Computed values

Compound & Case & Functional & Remark & Result \\
\hline
initially unpassivated ruthenium (0001) surface with bromine adsorbed to an areal density of 11.9 atoms/nm² & 0.76 nm^2 surface supercell & r2SCAN+rVV10 & a rebuilt layer, which a real surface needn't reach; from a provisional projection & mean ICOHP of the intact Ru–Ru back bonds before modification, for surface Ru bonded to 1 Br of the added atoms -1.58 eV; mean ICOHP of the intact Ru–Ru back bonds after modification, for surface Ru bonded to 1 added Br -1.56 eV \\
S adsorbed on clean RuAl(110), coverage 8.0 nm⁻² & 1.00 nm^2 surface supercell & r2SCAN+rVV10 & from a provisional projection; r2SCAN+rVV10's magnetism here may be an artefact & pre-modification mean ICOHP of the back bonds to Ru that survive, at surface Al that becomes bonded to 1 added S -1.89 eV; final-state average ICOHP of the unbroken back bonds to Ru of surface Al atoms having 1 added S neighbours -1.75 eV \\